DFT results

CF3 adsorbed on α-cristobalite SiO2(101) with 4.9 single silanols per nm² (coverage 0.61 per nm², intact) was studied in r2SCAN+rVV10 (remark: at best metastable, as a reacted form is lower in r2SCAN+rVV10), where its E_def,surf equals 0.01 eV, its adsorbate contribution to the deformation energy equals 0.00 eV, its adsorbate-slab interaction energy, excluding deformation energies equals -0.29 eV, its non-local dispersion part of the adsorption energy equals -0.16 eV, its ΔZPE_ads equals 0.01 eV and its harmonic wavenumber of the highest-frequency adsorbate mode equals 1230 1/cm.